First-principles data

Compound  Symmetry  Method  Hole mass (harmonic mean over directions) [m_e]  Shear modulus (Hill average) [GPa]  Young's modulus (Hill average) [GPa]  Poisson's ratio (Hill average)  Longitudinal speed of sound in a polycrystal [km/s]
Y2SSe2  Immm  DFT-PBEsol  0.385  26.03  65.99  0.268  4.245